Computed values

We ran HSE06 on Hg substituting for Al in Ca2Ni3AlSi4 (space group P-4m2) (1 in 4) and found that its mean density of states in a window of roughly ±0.4 eV centred on E_F is 0.299 states/eV per atom.